Computed values

A (100) slab of tetragonal AlHgMgCuTe₄ [I4̄] was studied in DFT-r2SCAN, where its surface formation energy equals 0.46 J m-2.
tetragonal Rh₅TcY₂B₂ [I4/mmm] was studied in DFT-r2SCAN, where its V/N equals 14.7 Å^3/atom.
rock-salt yttrium monotelluride [Fm3̄m] was studied in DFT-r2SCAN, where its formation energy per atom equals -1.52 eV/atom.
Within DFT-r2SCAN, a (211) slab of cubic NiLa₄Li [F4̄3m] (NSP calculation) (remark: perhaps lowered by a distortion) is found to have a surface formation energy of 0.82 J m-2.
A (010) slab of orthorhombic Tl₂Ir₂O₇ (thallium iridate) [Imma] was studied in DFT-r2SCAN, where its surface formation energy equals 1.21 J m-2.
triclinic Al₅Mg₂Ba₂LiN₈ [P1̄] was studied in DFT-HSE06, where its V/N equals 12.4 Å^3/atom.
monoclinic PtZn₈Cd₁₅Mg₈O₃₂ [C2/m] was studied in r2SCANh, where its formation energy per atom equals -1.67 eV/atom.
cubic PrNaTe₂ [Fd3̄m] was studied in r2SCAN+rVV10, where its shear modulus equals 20 GPa and its elastic modulus (E) equals 50 GPa.
Within the study of doping limits (r2SCAN, against HSE06's band edges), trigonal La₄O₅Se [P3̄m1] is found to have a p-type dopability limit above the valence band edge of 0.09 eV and an n-type doping limit below the CBM of -0.23 eV.
orthorhombic AuPdFe₂ [Pmma] was studied in DFT-r2SCAN, where its density ρ equals 12.03 g/cm³, its energy above the convex hull of competing phases equals 34 meV/atom, its cohesion energy equals 4.25 eV/atom and its DOS at the Fermi level equals 0.67 per eV per atom.
Within r2SCAN+rVV10, orthorhombic ZrHfBe₂Te₂ [Amm2] is found to have a density ρ of 7.43 g/cm³, an energy above the convex hull of competing phases of 13 meV/atom, a cohesion energy of 4.95 eV/atom and a DOS at the Fermi level of 0.21 per eV per atom.
Within derived from a search for surface states (r2SCAN+rVV10), orthorhombic BeCd₂Te₃ [Cmc2₁] (remark: may differ on a face or cut of like energy) is found to have a fraction of the bulk semilocal band gap retained at the surface of 100 %.
Within DFT-r2SCAN, alpha-quartz-type FePO4 [P3121] is found to have a formation energy per atom of -2.10 eV/atom. Experimentally, it has a formation enthalpy of -1267 kJ/mol (α, 298 K).
Within DFT-r2SCAN, rhombohedral Sr₂NF (strontium nitride fluoride) [R3̄m] is found to have a calculated bandgap of 1.94 eV.
Within r2SCAN+rVV10, monoclinic CdBe₄Ta₂Hf₁₀Si₈Te₄ [C2/m] is found to have an area-weighted mean surface energy from the Wulff construction of 0.52 J m-2, a Wulff area ratio A_{hkl}/A_total for the dominant form of 76 %, a flatness of the equilibrium crystal shape of 6.93, an elongation of the equilibrium crystal shape of 1, a sphericity of the Wulff shape of 0.53 and an E_form (5 nm NP) of -0.583 eV/atom.
tetragonal ScTh₂Si₂ [P4/mbm] was studied in DFT-r2SCAN, where its formation energy per atom equals -0.72 eV/atom.